Relaxed structures from a DFT study of the reaction SiHCl2* → SiHCl* + Cl* (decomposition of an adsorbed fragment; the group's Cl moves to a surface Ge atom that is bonded to its site, and its Si atom bonds to a surface Ge atom that is bonded to its site) at neighbouring atoms of two dimers in one row (Ge-SiHCl2 and Ge-H) on otherwise clean Ge(001)-2×1

They can include metastable forms and reference structures, such as a clean host or a free molecule. Learned potentials proposed many of the starting structures, and made any amorphous part.

A slab (Cl2Ge112H34Si), relaxed in r2SCAN+rVV10 with the first 64 atoms held:
149
Lattice="16.001 0 0 0 16.001 0 0 0 25" pbc="T T F"
H 2 0.829 6
H 6 0.829 6
H 10.001 0.829 6
H 14.001 0.829 6
H 2 3.171 6
H 6 3.171 6
H 10.001 3.171 6
H 14.001 3.171 6
H 2 4.829 6
H 6 4.829 6
H 10.001 4.829 6
H 14.001 4.829 6
H 2 7.171 6
H 6 7.171 6
H 10.001 7.171 6
H 14.001 7.171 6
H 2 8.83 6
H 6 8.83 6
H 10.001 8.83 6
H 14.001 8.83 6
H 2 11.172 6
H 6 11.172 6
H 10.001 11.172 6
H 14.001 11.172 6
H 2 12.83 6
H 6 12.83 6
H 10.001 12.83 6
H 14.001 12.83 6
H 2 15.172 6
H 6 15.172 6
H 10.001 15.172 6
H 14.001 15.172 6
Ge 2 2 7
Ge 6 2 7
Ge 10.001 2 7
Ge 14.001 2 7
Ge 2 6 7
Ge 6 6 7
Ge 10.001 6 7
Ge 14.001 6 7
Ge 2 10.001 7
Ge 6 10.001 7
Ge 10.001 10.001 7
Ge 14.001 10.001 7
Ge 2 14.001 7
Ge 6 14.001 7
Ge 10.001 14.001 7
Ge 14.001 14.001 7
Ge 0 2 8.414
Ge 4 2 8.414
Ge 8.001 2 8.414
Ge 12.001 2 8.414
Ge 0 6 8.414
Ge 4 6 8.414
Ge 8.001 6 8.414
Ge 12.001 6 8.414
Ge 0 10.001 8.414
Ge 4 10.001 8.414
Ge 8.001 10.001 8.414
Ge 12.001 10.001 8.414
Ge 0 14.001 8.414
Ge 4 14.001 8.414
Ge 8.001 14.001 8.414
Ge 12.001 14.001 8.414
Ge 7.942 0.001 9.831
Ge 12.008 0.004 9.829
Ge 15.935 -0.001 9.825
Ge 4.054 3.997 9.816
Ge 7.982 4.002 9.82
Ge 12.066 3.999 9.819
Ge 15.988 3.999 9.821
Ge 4.013 8.001 9.824
Ge 7.945 8.001 9.821
Ge 12.022 8 9.82
Ge 15.94 8.001 9.823
Ge 4.064 12.003 9.821
Ge 7.991 11.999 9.831
Ge 12.062 12 9.824
Ge 15.99 12.003 9.825
Ge 4.018 15.999 9.83
Ge 2.029 3.999 11.144
Ge 10.031 3.992 11.134
Ge 1.969 8.003 11.146
Ge 9.981 8.024 11.137
Ge 2.035 12.006 11.144
Ge 1.966 15.999 11.144
Ge 10.04 12.021 11.158
Ge 9.97 15.996 11.163
Ge 6.018 3.98 11.314
Ge 14.033 3.989 11.323
Ge 5.976 8.01 11.322
Ge 13.973 8.006 11.329
Ge 6.025 12.014 11.328
Ge 14.031 12.011 11.324
Ge 5.976 15.985 11.34
Ge 13.966 15.995 11.329
Ge 1.996 2 12.531
Ge 10.003 2.015 12.546
Ge 1.995 6 12.532
Ge 10.007 6.009 12.494
Ge 1.995 10.004 12.533
Ge 9.98 10.004 12.533
Ge 1.997 14.002 12.542
Ge 9.97 14.011 12.558
Ge 5.952 5.988 12.748
Ge 5.992 1.992 12.792
Ge 13.996 1.993 12.79
Ge 14.014 5.992 12.771
Ge 5.982 10.01 12.782
Ge 13.997 10.013 12.785
Ge 6.026 13.995 12.821
Ge 13.973 14.001 12.799
Ge 8.057 5.972 14.03
Ge 8.073 1.828 14.14
Ge 0.082 1.863 14.127
Ge 3.904 2.119 14.127
Ge 11.913 2.11 14.136
Ge 11.921 5.828 14.091
Ge 3.901 5.864 14.134
Ge 0.085 6.122 14.127
Ge 0.081 9.877 14.124
Ge 3.905 10.135 14.131
Ge 8.084 10.085 14.077
Ge 11.909 10.206 14.118
Ge 11.889 13.846 14.145
Ge 3.92 13.863 14.13
Ge 8.122 14.046 14.15
Ge 0.071 14.129 14.125
Ge 0.98 3.991 14.917
Ge 3.01 8.002 14.91
Ge 11.205 8.014 14.869
Ge 0.977 12.006 14.917
Ge 3.009 15.987 14.914
Ge 10.99 15.979 14.902
Ge 9.01 3.923 14.96
Ge 8.723 8.004 15.212
Ge 8.809 12.029 15.387
Ge 3.374 3.988 15.746
Ge 0.617 8.001 15.734
Ge 3.368 12.002 15.749
Ge 0.617 15.995 15.741
Ge 8.614 15.955 15.722
Ge 11.416 3.991 15.757
Ge 11.355 12.006 15.803
H 8.079 11.982 16.748
Si 8.437 7.889 17.554
H 7.105 8.249 18.084
Cl 8.833 5.965 18.176
Cl 9.806 9.167 18.401

A slab (Cl2Ge112H34Si), relaxed in r2SCAN+rVV10 with the first 64 atoms held:
149
Lattice="16.001 0 0 0 16.001 0 0 0 25" pbc="T T F"
H 2 0.829 6
H 6 0.829 6
H 10.001 0.829 6
H 14.001 0.829 6
H 2 3.171 6
H 6 3.171 6
H 10.001 3.171 6
H 14.001 3.171 6
H 2 4.829 6
H 6 4.829 6
H 10.001 4.829 6
H 14.001 4.829 6
H 2 7.171 6
H 6 7.171 6
H 10.001 7.171 6
H 14.001 7.171 6
H 2 8.83 6
H 6 8.83 6
H 10.001 8.83 6
H 14.001 8.83 6
H 2 11.172 6
H 6 11.172 6
H 10.001 11.172 6
H 14.001 11.172 6
H 2 12.83 6
H 6 12.83 6
H 10.001 12.83 6
H 14.001 12.83 6
H 2 15.172 6
H 6 15.172 6
H 10.001 15.172 6
H 14.001 15.172 6
Ge 2 2 7
Ge 6 2 7
Ge 10.001 2 7
Ge 14.001 2 7
Ge 2 6 7
Ge 6 6 7
Ge 10.001 6 7
Ge 14.001 6 7
Ge 2 10.001 7
Ge 6 10.001 7
Ge 10.001 10.001 7
Ge 14.001 10.001 7
Ge 2 14.001 7
Ge 6 14.001 7
Ge 10.001 14.001 7
Ge 14.001 14.001 7
Ge 0 2 8.414
Ge 4 2 8.414
Ge 8.001 2 8.414
Ge 12.001 2 8.414
Ge 0 6 8.414
Ge 4 6 8.414
Ge 8.001 6 8.414
Ge 12.001 6 8.414
Ge 0 10.001 8.414
Ge 4 10.001 8.414
Ge 8.001 10.001 8.414
Ge 12.001 10.001 8.414
Ge 0 14.001 8.414
Ge 4 14.001 8.414
Ge 8.001 14.001 8.414
Ge 12.001 14.001 8.414
Ge 7.942 0.001 9.831
Ge 12.007 0.005 9.829
Ge 15.934 -0.001 9.824
Ge 4.054 3.996 9.816
Ge 7.983 4.002 9.82
Ge 12.067 3.999 9.819
Ge 15.988 3.999 9.821
Ge 4.012 8.001 9.824
Ge 7.946 8.001 9.821
Ge 12.022 8.001 9.819
Ge 15.939 8.001 9.822
Ge 4.063 12.003 9.821
Ge 7.991 11.999 9.83
Ge 12.061 12 9.824
Ge 15.989 12.003 9.825
Ge 4.017 15.999 9.83
Ge 2.029 3.997 11.145
Ge 10.032 3.994 11.133
Ge 1.968 8.002 11.145
Ge 9.983 8.025 11.137
Ge 2.034 12.006 11.144
Ge 1.965 15.998 11.143
Ge 9.969 -0.001 11.165
Ge 10.039 12.023 11.158
Ge 6.017 3.98 11.313
Ge 14.033 3.988 11.324
Ge 5.976 8.009 11.321
Ge 13.972 8.006 11.329
Ge 6.024 12.014 11.327
Ge 14.03 12.011 11.324
Ge 5.975 15.985 11.34
Ge 13.965 15.994 11.329
Ge 1.995 1.997 12.533
Ge 10.002 2.02 12.549
Ge 1.993 6 12.532
Ge 10.009 6.011 12.492
Ge 1.993 10.003 12.532
Ge 9.979 10.005 12.533
Ge 1.996 14.003 12.542
Ge 9.969 14.013 12.558
Ge 5.952 5.987 12.746
Ge 5.991 1.992 12.793
Ge 13.995 1.992 12.791
Ge 14.013 5.992 12.771
Ge 5.981 10.01 12.78
Ge 13.996 10.012 12.784
Ge 6.025 13.995 12.821
Ge 13.973 14.001 12.8
Ge 8.059 5.969 14.023
Ge 8.07 1.827 14.143
Ge 0.081 1.862 14.128
Ge 3.904 2.119 14.129
Ge 11.913 2.11 14.137
Ge 11.921 5.824 14.09
Ge 3.901 5.865 14.133
Ge 0.084 6.123 14.127
Ge 0.079 9.876 14.124
Ge 3.905 10.136 14.13
Ge 8.082 10.084 14.077
Ge 11.907 10.203 14.118
Ge 11.888 13.844 14.147
Ge 3.919 13.864 14.13
Ge 8.122 14.045 14.15
Ge 0.07 14.13 14.125
Ge 0.979 3.991 14.915
Ge 3.011 8.003 14.911
Ge 11.198 8.009 14.86
Ge 0.977 12.005 14.916
Ge 3.009 15.987 14.918
Ge 10.988 15.978 14.901
Ge 9.005 3.921 14.965
Ge 8.718 8 15.209
Ge 8.807 12.027 15.388
Ge 3.37 3.989 15.744
Ge 0.616 8.001 15.736
Ge 3.368 12.002 15.748
Ge 0.617 15.994 15.744
Ge 8.614 15.953 15.723
Ge 11.415 3.99 15.76
Ge 11.352 12.003 15.804
H 8.076 11.98 16.748
Si 8.414 7.86 17.549
Cl 8.771 5.919 18.146
H 7.078 8.229 18.064
Cl 9.786 9.104 18.438

A slab (Cl2Ge112H34Si), relaxed in r2SCAN+rVV10 with the first 64 atoms held:
149
Lattice="16.001 0 0 0 16.001 0 0 0 25" pbc="T T F"
H 2 0.829 6
H 6 0.829 6
H 10.001 0.829 6
H 14.001 0.829 6
H 2 3.171 6
H 6 3.171 6
H 10.001 3.171 6
H 14.001 3.171 6
H 2 4.829 6
H 6 4.829 6
H 10.001 4.829 6
H 14.001 4.829 6
H 2 7.171 6
H 6 7.171 6
H 10.001 7.171 6
H 14.001 7.171 6
H 2 8.83 6
H 6 8.83 6
H 10.001 8.83 6
H 14.001 8.83 6
H 2 11.172 6
H 6 11.172 6
H 10.001 11.172 6
H 14.001 11.172 6
H 2 12.83 6
H 6 12.83 6
H 10.001 12.83 6
H 14.001 12.83 6
H 2 15.172 6
H 6 15.172 6
H 10.001 15.172 6
H 14.001 15.172 6
Ge 2 2 7
Ge 6 2 7
Ge 10.001 2 7
Ge 14.001 2 7
Ge 2 6 7
Ge 6 6 7
Ge 10.001 6 7
Ge 14.001 6 7
Ge 2 10.001 7
Ge 6 10.001 7
Ge 10.001 10.001 7
Ge 14.001 10.001 7
Ge 2 14.001 7
Ge 6 14.001 7
Ge 10.001 14.001 7
Ge 14.001 14.001 7
Ge 0 2 8.414
Ge 4 2 8.414
Ge 8.001 2 8.414
Ge 12.001 2 8.414
Ge 0 6 8.414
Ge 4 6 8.414
Ge 8.001 6 8.414
Ge 12.001 6 8.414
Ge 0 10.001 8.414
Ge 4 10.001 8.414
Ge 8.001 10.001 8.414
Ge 12.001 10.001 8.414
Ge 0 14.001 8.414
Ge 4 14.001 8.414
Ge 8.001 14.001 8.414
Ge 12.001 14.001 8.414
Ge 7.942 0.001 9.829
Ge 12.01 0.004 9.827
Ge 15.934 -0.001 9.825
Ge 4.053 3.997 9.816
Ge 7.982 4.002 9.82
Ge 12.065 4 9.82
Ge 15.987 3.999 9.821
Ge 4.012 8.001 9.823
Ge 7.944 8.002 9.821
Ge 12.023 8 9.819
Ge 15.939 8.002 9.823
Ge 4.064 12.003 9.821
Ge 7.992 11.999 9.832
Ge 12.063 12 9.824
Ge 15.99 12.002 9.825
Ge 4.016 15.999 9.828
Ge 2.027 3.998 11.144
Ge 10.03 3.994 11.135
Ge 1.968 8.004 11.146
Ge 9.982 8.025 11.136
Ge 2.034 12.005 11.145
Ge 1.966 15.996 11.144
Ge 10.043 12.02 11.157
Ge 9.972 15.996 11.157
Ge 6.017 3.982 11.314
Ge 14.032 3.99 11.325
Ge 5.975 8.011 11.321
Ge 13.972 8.007 11.331
Ge 6.024 12.013 11.327
Ge 14.031 12.009 11.326
Ge 5.974 15.985 11.336
Ge 13.966 15.995 11.331
Ge 1.995 1.997 12.53
Ge 10.003 2.012 12.54
Ge 1.995 6 12.531
Ge 10.005 6.012 12.495
Ge 1.998 10.005 12.535
Ge 9.98 10.003 12.531
Ge 1.998 14.001 12.543
Ge 9.97 14.013 12.553
Ge 5.951 5.99 12.748
Ge 5.988 1.991 12.787
Ge 13.996 1.994 12.792
Ge 14.015 5.994 12.774
Ge 5.984 10.009 12.781
Ge 13.997 10.012 12.791
Ge 6.024 13.995 12.817
Ge 13.974 14 12.801
Ge 8.053 5.977 14.034
Ge 8.069 1.819 14.131
Ge 0.083 1.863 14.127
Ge 3.903 2.119 14.125
Ge 11.909 2.104 14.136
Ge 11.918 5.834 14.09
Ge 3.899 5.869 14.131
Ge 0.088 6.126 14.13
Ge 0.084 9.875 14.127
Ge 3.909 10.137 14.132
Ge 8.085 10.074 14.071
Ge 11.906 10.204 14.123
Ge 11.887 13.845 14.143
Ge 3.921 13.863 14.131
Ge 8.121 14.043 14.14
Ge 0.072 14.127 14.127
Ge 9.004 3.915 14.937
Ge 0.983 3.991 14.913
Ge 3.018 8.007 14.915
Ge 11.214 8.014 14.9
Ge 0.982 12.004 14.919
Ge 3.009 15.987 14.916
Ge 10.985 15.974 14.905
Ge 8.734 8.004 15.224
Ge 8.796 12.026 15.379
Ge 3.373 3.992 15.74
Ge 11.401 3.991 15.742
Ge 0.623 8.001 15.743
Ge 8.606 15.949 15.72
Ge 0.617 15.994 15.742
Ge 3.376 12.001 15.752
Ge 11.342 12.009 15.799
H 8.056 11.995 16.732
Cl 6.035 8.699 17.429
Si 7.993 8.053 17.466
H 8.009 6.766 18.197
Cl 9.127 9.389 18.532

A slab (Cl2Ge112H34Si), relaxed in r2SCAN+rVV10 with the first 64 atoms held:
149
Lattice="16.001 0 0 0 16.001 0 0 0 25" pbc="T T F"
H 2 0.829 6
H 6 0.829 6
H 10.001 0.829 6
H 14.001 0.829 6
H 2 3.171 6
H 6 3.171 6
H 10.001 3.171 6
H 14.001 3.171 6
H 2 4.829 6
H 6 4.829 6
H 10.001 4.829 6
H 14.001 4.829 6
H 2 7.171 6
H 6 7.171 6
H 10.001 7.171 6
H 14.001 7.171 6
H 2 8.83 6
H 6 8.83 6
H 10.001 8.83 6
H 14.001 8.83 6
H 2 11.172 6
H 6 11.172 6
H 10.001 11.172 6
H 14.001 11.172 6
H 2 12.83 6
H 6 12.83 6
H 10.001 12.83 6
H 14.001 12.83 6
H 2 15.172 6
H 6 15.172 6
H 10.001 15.172 6
H 14.001 15.172 6
Ge 2 2 7
Ge 6 2 7
Ge 10.001 2 7
Ge 14.001 2 7
Ge 2 6 7
Ge 6 6 7
Ge 10.001 6 7
Ge 14.001 6 7
Ge 2 10.001 7
Ge 6 10.001 7
Ge 10.001 10.001 7
Ge 14.001 10.001 7
Ge 2 14.001 7
Ge 6 14.001 7
Ge 10.001 14.001 7
Ge 14.001 14.001 7
Ge 0 2 8.414
Ge 4 2 8.414
Ge 8.001 2 8.414
Ge 12.001 2 8.414
Ge 0 6 8.414
Ge 4 6 8.414
Ge 8.001 6 8.414
Ge 12.001 6 8.414
Ge 0 10.001 8.414
Ge 4 10.001 8.414
Ge 8.001 10.001 8.414
Ge 12.001 10.001 8.414
Ge 0 14.001 8.414
Ge 4 14.001 8.414
Ge 8.001 14.001 8.414
Ge 12.001 14.001 8.414
Ge 4.016 -0.001 9.83
Ge 7.942 0.001 9.831
Ge 12.008 0.005 9.829
Ge 15.935 0 9.825
Ge 4.053 3.996 9.815
Ge 7.982 4.001 9.82
Ge 12.069 3.998 9.818
Ge 15.987 3.999 9.821
Ge 4.01 8.002 9.822
Ge 7.944 8.002 9.819
Ge 12.026 8.001 9.817
Ge 15.941 8.001 9.822
Ge 4.063 12.003 9.821
Ge 7.991 11.998 9.832
Ge 12.061 11.999 9.826
Ge 15.989 12.002 9.825
Ge 2.028 3.995 11.142
Ge 10.034 3.987 11.129
Ge 1.968 8.001 11.146
Ge 9.986 8.024 11.13
Ge 2.033 12.004 11.144
Ge 1.966 15.997 11.145
Ge 10.04 12.017 11.163
Ge 9.97 15.998 11.164
Ge 6.017 3.98 11.312
Ge 14.033 3.991 11.326
Ge 5.974 8.011 11.317
Ge 13.975 8.006 11.331
Ge 6.024 12.015 11.327
Ge 14.03 12.01 11.327
Ge 5.975 15.987 11.339
Ge 13.966 15.997 11.331
Ge 1.997 1.998 12.533
Ge 1.997 5.995 12.529
Ge 10.015 6.008 12.477
Ge 1.995 10.003 12.533
Ge 9.973 9.995 12.538
Ge 1.996 14 12.542
Ge 9.999 2.016 12.551
Ge 9.968 14.012 12.557
Ge 5.949 5.991 12.739
Ge 5.99 1.994 12.792
Ge 13.996 1.995 12.795
Ge 14.016 5.995 12.776
Ge 5.977 10.01 12.778
Ge 13.999 10.01 12.79
Ge 6.022 13.997 12.819
Ge 13.975 14.002 12.8
Ge 8.064 5.984 13.995
Ge 8.068 1.834 14.144
Ge 0.085 1.868 14.13
Ge 3.905 2.127 14.13
Ge 11.911 2.116 14.14
Ge 11.916 5.831 14.089
Ge 3.901 5.867 14.126
Ge 0.092 6.125 14.131
Ge 0.085 9.875 14.129
Ge 3.905 10.139 14.128
Ge 8.072 10.081 14.078
Ge 11.907 10.203 14.123
Ge 3.918 13.867 14.131
Ge 11.887 13.854 14.141
Ge 0.072 14.13 14.127
Ge 8.118 14.053 14.147
Ge 0.992 3.994 14.917
Ge 3.022 8.005 14.908
Ge 11.203 8.013 14.889
Ge 0.981 12.006 14.918
Ge 3.011 15.993 14.916
Ge 10.987 15.985 14.905
Ge 8.995 3.94 14.959
Ge 8.722 8.004 15.213
Ge 8.802 12.031 15.378
Ge 0.631 8.001 15.743
Ge 3.373 12.003 15.75
Ge 0.62 15.997 15.742
Ge 8.61 15.959 15.724
Ge 3.388 4 15.75
Ge 11.405 3.998 15.754
Ge 11.348 12.014 15.792
H 8.078 11.981 16.742
Cl 5.858 7.794 17.32
Si 7.914 7.654 17.407
Cl 8.407 5.744 18.011
H 8.371 8.567 18.475

A slab (Cl2Ge112H34Si), relaxed in r2SCAN+rVV10 with the first 64 atoms held:
149
Lattice="16.001 0 0 0 16.001 0 0 0 25" pbc="T T F"
H 2 0.829 6
H 6 0.829 6
H 10.001 0.829 6
H 14.001 0.829 6
H 2 3.171 6
H 6 3.171 6
H 10.001 3.171 6
H 14.001 3.171 6
H 2 4.829 6
H 6 4.829 6
H 10.001 4.829 6
H 14.001 4.829 6
H 2 7.171 6
H 6 7.171 6
H 10.001 7.171 6
H 14.001 7.171 6
H 2 8.83 6
H 6 8.83 6
H 10.001 8.83 6
H 14.001 8.83 6
H 2 11.172 6
H 6 11.172 6
H 10.001 11.172 6
H 14.001 11.172 6
H 2 12.83 6
H 6 12.83 6
H 10.001 12.83 6
H 14.001 12.83 6
H 2 15.172 6
H 6 15.172 6
H 10.001 15.172 6
H 14.001 15.172 6
Ge 2 2 7
Ge 6 2 7
Ge 10.001 2 7
Ge 14.001 2 7
Ge 2 6 7
Ge 6 6 7
Ge 10.001 6 7
Ge 14.001 6 7
Ge 2 10.001 7
Ge 6 10.001 7
Ge 10.001 10.001 7
Ge 14.001 10.001 7
Ge 2 14.001 7
Ge 6 14.001 7
Ge 10.001 14.001 7
Ge 14.001 14.001 7
Ge 0 2 8.414
Ge 4 2 8.414
Ge 8.001 2 8.414
Ge 12.001 2 8.414
Ge 0 6 8.414
Ge 4 6 8.414
Ge 8.001 6 8.414
Ge 12.001 6 8.414
Ge 0 10.001 8.414
Ge 4 10.001 8.414
Ge 8.001 10.001 8.414
Ge 12.001 10.001 8.414
Ge 0 14.001 8.414
Ge 4 14.001 8.414
Ge 8.001 14.001 8.414
Ge 12.001 14.001 8.414
Ge 4.025 0 9.831
Ge 7.969 0.004 9.834
Ge 12.035 0.001 9.822
Ge 4.046 3.999 9.814
Ge 7.961 4.001 9.815
Ge 12.043 3.997 9.823
Ge 15.982 3.999 9.824
Ge 4.025 8 9.829
Ge 7.949 8.001 9.823
Ge 12.027 8.002 9.817
Ge 15.951 8.003 9.818
Ge 4.05 12.002 9.815
Ge 7.984 11.992 9.826
Ge 12.054 12 9.831
Ge 15.977 12.005 9.83
Ge 15.945 15.999 9.823
Ge 2.023 4.002 11.147
Ge 9.999 3.984 11.132
Ge 1.976 8.005 11.146
Ge 9.991 8.01 11.137
Ge 2.026 12.006 11.143
Ge 1.974 15.998 11.146
Ge 10.023 12.002 11.161
Ge 10.012 15.985 11.16
Ge 5.995 0.002 11.331
Ge 6.001 3.996 11.317
Ge 14.015 3.984 11.32
Ge 5.987 8.002 11.337
Ge 13.983 8.022 11.316
Ge 6.011 12.004 11.31
Ge 14.019 12.026 11.342
Ge 13.986 15.984 11.335
Ge 1.999 2.001 12.532
Ge 9.994 1.999 12.543
Ge 1.999 6.005 12.534
Ge 9.932 5.996 12.487
Ge 1.999 10.006 12.532
Ge 9.974 9.981 12.549
Ge 1.997 14.001 12.544
Ge 10.048 13.996 12.545
Ge 14.044 6.002 12.742
Ge 5.995 2.002 12.79
Ge 14.004 1.994 12.789
Ge 5.985 5.988 12.781
Ge 5.979 10.017 12.78
Ge 14.006 10.015 12.79
Ge 5.997 13.998 12.778
Ge 13.947 14.008 12.838
Ge 11.934 5.99 14.03
Ge 11.921 1.847 14.137
Ge 0.088 1.864 14.13
Ge 3.909 2.128 14.128
Ge 8.078 2.128 14.137
Ge 3.91 5.867 14.13
Ge 8.08 5.866 14.089
Ge 0.092 6.133 14.135
Ge 0.091 9.883 14.127
Ge 3.906 10.135 14.132
Ge 8.074 10.077 14.084
Ge 11.926 10.262 14.131
Ge 3.919 13.864 14.133
Ge 8.098 13.934 14.084
Ge 0.069 14.134 14.125
Ge 11.852 13.978 14.186
Ge 9.038 0.02 14.922
Ge 10.929 3.94 14.921
Ge 0.983 3.995 14.915
Ge 3.022 8.001 14.919
Ge 11.117 8.102 14.903
Ge 0.984 12.015 14.921
Ge 3.019 15.994 14.915
Ge 8.635 7.976 15.213
Ge 8.861 12.005 15.405
Ge 3.374 3.999 15.744
Ge 8.549 4.02 15.74
Ge 0.623 8.011 15.745
Ge 0.628 15.994 15.742
Ge 11.407 15.956 15.706
Ge 3.38 11.998 15.754
Ge 11.402 12.072 15.786
H 8.075 12.027 16.731
Si 8.052 8.177 17.499
Cl 6.17 9.023 17.545
H 7.988 6.939 18.305
Cl 9.382 9.444 18.42

A slab (Cl2Ge112H34Si), relaxed in r2SCAN+rVV10 with the first 64 atoms held:
149
Lattice="16.001 0 0 0 16.001 0 0 0 25" pbc="T T F"
H 2 0.829 6
H 6 0.829 6
H 10.001 0.829 6
H 14.001 0.829 6
H 2 3.171 6
H 6 3.171 6
H 10.001 3.171 6
H 14.001 3.171 6
H 2 4.829 6
H 6 4.829 6
H 10.001 4.829 6
H 14.001 4.829 6
H 2 7.171 6
H 6 7.171 6
H 10.001 7.171 6
H 14.001 7.171 6
H 2 8.83 6
H 6 8.83 6
H 10.001 8.83 6
H 14.001 8.83 6
H 2 11.172 6
H 6 11.172 6
H 10.001 11.172 6
H 14.001 11.172 6
H 2 12.83 6
H 6 12.83 6
H 10.001 12.83 6
H 14.001 12.83 6
H 2 15.172 6
H 6 15.172 6
H 10.001 15.172 6
H 14.001 15.172 6
Ge 2 2 7
Ge 6 2 7
Ge 10.001 2 7
Ge 14.001 2 7
Ge 2 6 7
Ge 6 6 7
Ge 10.001 6 7
Ge 14.001 6 7
Ge 2 10.001 7
Ge 6 10.001 7
Ge 10.001 10.001 7
Ge 14.001 10.001 7
Ge 2 14.001 7
Ge 6 14.001 7
Ge 10.001 14.001 7
Ge 14.001 14.001 7
Ge 0 2 8.414
Ge 4 2 8.414
Ge 8.001 2 8.414
Ge 12.001 2 8.414
Ge 0 6 8.414
Ge 4 6 8.414
Ge 8.001 6 8.414
Ge 12.001 6 8.414
Ge 0 10.001 8.414
Ge 4 10.001 8.414
Ge 8.001 10.001 8.414
Ge 12.001 10.001 8.414
Ge 0 14.001 8.414
Ge 4 14.001 8.414
Ge 8.001 14.001 8.414
Ge 12.001 14.001 8.414
Ge 4.024 0 9.83
Ge 7.969 0.004 9.834
Ge 12.035 0.001 9.821
Ge 4.048 4 9.816
Ge 7.961 4.002 9.816
Ge 12.041 3.998 9.825
Ge 15.981 3.999 9.824
Ge 4.025 7.999 9.829
Ge 7.948 8.001 9.823
Ge 12.026 8.001 9.817
Ge 15.95 8.003 9.817
Ge 4.05 12.003 9.814
Ge 7.984 11.992 9.826
Ge 12.054 12 9.83
Ge 15.977 12.005 9.829
Ge 15.945 15.999 9.823
Ge 2.023 4.001 11.145
Ge 9.996 3.986 11.137
Ge 1.976 8.004 11.145
Ge 9.99 8.005 11.138
Ge 2.025 12.006 11.143
Ge 1.974 15.998 11.145
Ge 10.024 12 11.16
Ge 10.012 15.984 11.158
Ge 5.994 0.003 11.329
Ge 6.003 4 11.321
Ge 14.013 3.986 11.321
Ge 5.987 7.999 11.338
Ge 13.982 8.02 11.316
Ge 6.011 12.005 11.308
Ge 14.02 12.027 11.34
Ge 13.985 15.985 11.335
Ge 1.999 2 12.531
Ge 9.997 1.997 12.542
Ge 1.996 6.003 12.533
Ge 9.927 5.997 12.497
Ge 1.999 10.005 12.531
Ge 9.975 9.978 12.546
Ge 1.996 14.001 12.542
Ge 10.047 13.995 12.543
Ge 14.042 6.003 12.745
Ge 5.994 2.002 12.789
Ge 14.004 1.995 12.789
Ge 5.989 5.991 12.792
Ge 5.976 10.018 12.776
Ge 14.009 10.015 12.787
Ge 5.994 13.999 12.775
Ge 13.948 14.008 12.837
Ge 11.931 5.989 14.035
Ge 11.921 1.848 14.138
Ge 0.088 1.865 14.129
Ge 3.908 2.131 14.127
Ge 8.078 2.131 14.132
Ge 3.906 5.868 14.126
Ge 8.083 5.871 14.111
Ge 0.092 6.134 14.137
Ge 0.092 9.881 14.128
Ge 3.905 10.137 14.129
Ge 8.073 10.075 14.075
Ge 11.931 10.264 14.126
Ge 3.918 13.865 14.132
Ge 8.096 13.941 14.082
Ge 0.069 14.135 14.125
Ge 11.852 13.982 14.182
Ge 9.038 0.025 14.921
Ge 10.923 3.938 14.925
Ge 0.985 3.996 14.914
Ge 3.023 8.002 14.916
Ge 11.122 8.107 14.905
Ge 0.984 12.015 14.918
Ge 3.019 15.997 14.914
Ge 8.641 7.99 15.23
Ge 8.865 12.006 15.391
Ge 3.375 4.002 15.745
Ge 0.625 8.012 15.749
Ge 0.628 15.996 15.741
Ge 11.408 15.957 15.706
Ge 8.547 4.011 15.75
Ge 3.378 11.999 15.751
Ge 11.405 12.074 15.778
H 8.088 12.015 16.726
Cl 5.901 8.415 17.425
Si 7.958 8.225 17.483
H 8.476 9.434 18.158
Cl 8.447 6.614 18.653
